We ran RPBE on rescaled r2SCAN geometries on AlIr in Pm-3m (remark: not checked against measurements) and found that its bulk ballistic conductance per area at 300 K (along [100]) is 0.345 ×10¹⁵ S/m².
When Au in Fm-3m is calculated with PBEsol + non-self-consistent spin-orbit coupling on rescaled r2SCAN geometries (remark: not checked against measurements), the bulk ballistic conductance per area at 300 K (along [1-10]) is 0.917 ×10¹⁵ S/m².
We ran r2SCAN on Mo3Si in Pm-3n (remark: not checked against measurements) and found that its bulk ballistic conductance per area at 300 K (along [1-10]) is 0.781 ×10¹⁵ S/m².
We ran r2SCAN on PtSi in Pnma (remark: not checked against measurements) and found that its bulk ballistic conductance per area at 300 K (along [100]) is 0.456 ×10¹⁵ S/m².
When RuSi in Pm-3m is calculated with RPBE on rescaled r2SCAN geometries (remark: not checked against measurements), the bulk ballistic conductance per area at 300 K (along [111]) is 0.445 ×10¹⁵ S/m².
We ran PBEsol on rescaled r2SCAN geometries on CoSi in P213 (remark: not checked against measurements) and found that its bulk ballistic conductance per area at 300 K (along [1-10]) is 0.0761 ×10¹⁵ S/m².
We ran RPBE on rescaled r2SCAN geometries on TaN in P-6m2 (remark: not checked against measurements) and found that its bulk ballistic conductance per area at 300 K (along [11-20]) is 0.0413 ×10¹⁵ S/m².
When IrSi in Pnma is calculated with PBEsol + non-self-consistent spin-orbit coupling on rescaled r2SCAN geometries (remark: not checked against measurements), the bulk ballistic conductance per area at 300 K (along [001]) is 0.313 ×10¹⁵ S/m².
We ran PBEsol on rescaled r2SCAN geometries on TiN in Fm-3m (remark: not checked against measurements) and found that its bulk ballistic conductance per area at 300 K (along [10-1]) is 1.27 ×10¹⁵ S/m².
We ran RPBE on rescaled r2SCAN geometries on RhSi in Pnma (remark: not checked against measurements) and found that its bulk ballistic conductance per area at 300 K (along [100]) is 0.116 ×10¹⁵ S/m².
When Ir in Fm-3m is calculated with r2SCAN (remark: not checked against measurements), the bulk ballistic conductance per area at 300 K (along [10-1]) is 2.01 ×10¹⁵ S/m².
We ran PBEsol on rescaled r2SCAN geometries on MoP in P-6m2 (remark: not checked against measurements) and found that its bulk ballistic conductance per area at 300 K (along [1-210]) is 0.628 ×10¹⁵ S/m².
We ran PBEsol on rescaled r2SCAN geometries on NiSi2 in Fm-3m (remark: not checked against measurements) and found that its bulk ballistic conductance per area at 300 K (along [1-21]) is 0.608 ×10¹⁵ S/m².
We ran PBEsol + non-self-consistent spin-orbit coupling on rescaled r2SCAN geometries on Nb in Im-3m (remark: not checked against measurements) and found that its bulk ballistic conductance per area at 300 K (along [110]) is 1.91 ×10¹⁵ S/m².
When AlCo in Pm-3m is calculated with RPBE on rescaled PBEsol geometries (remark: not checked against measurements), the bulk ballistic conductance per area at 300 K (along [001]) is 0.467 ×10¹⁵ S/m².
When Rh in Fm-3m is calculated with r2SCAN (remark: not checked against measurements), the bulk ballistic conductance per area at 300 K (along [111]) is 2.21 ×10¹⁵ S/m².
When Ta in Im-3m is calculated with r2SCAN (remark: not checked against measurements), the bulk ballistic conductance per area at 300 K (along [001]) is 1.76 ×10¹⁵ S/m².
We ran RPBE on rescaled PBEsol geometries on Co in Fm-3m (remark: not checked against measurements) and found that its bulk ballistic conductance per area at 300 K (along [10-1]) is 1.59 ×10¹⁵ S/m².
We ran r2SCAN on AlPt in P213 (remark: not checked against measurements) and found that its bulk ballistic conductance per area at 300 K (along [1-21]) is 0.200 ×10¹⁵ S/m².
We ran r2SCAN on Al in Fm-3m (remark: not checked against measurements) and found that its bulk ballistic conductance per area at 300 K (along [110]) is 1.37 ×10¹⁵ S/m².
When TiSi2 in Cmcm is calculated with RPBE on rescaled r2SCAN geometries (remark: not checked against measurements), the bulk ballistic conductance per area at 300 K (along [001]) is 0.366 ×10¹⁵ S/m².
When Pt in Fm-3m is calculated with PBEsol (remark: not checked against measurements), the bulk ballistic conductance per area at 300 K (along [100]) is 2.19 ×10¹⁵ S/m².
We ran PBEsol + non-self-consistent spin-orbit coupling on rescaled r2SCAN geometries on AlMo3 in Pm-3n (remark: not checked against measurements) and found that its bulk ballistic conductance per area at 300 K (along [100]) is 0.554 ×10¹⁵ S/m².
We ran r2SCAN on Ru2Si in Pnma (remark: not checked against measurements) and found that its bulk ballistic conductance per area at 300 K (along [100]) is 0.501 ×10¹⁵ S/m².